First-principles data

compound	system	theory	remark	energy of adsorption on the initially bare film, per HF (negative when energetically favoured) [eV]
T-phase (P42/nmc) Hf0.5Zr0.5O2 (110) film with 6 layers of metal ions and vacuum on both sides	indexed with a = 3.6 Å, b = 3.6 Å, c = 5.2 Å, alternating Hf/Zr layers, coverage of 1 HF per 26 Å² surface cell on each side	one-shot HSE06 on r2SCAN+rVV10 orbitals and geometries	not checked against measurements; the bare film is only metastable; it may have no barrier to the lower form; only metastable	-2.192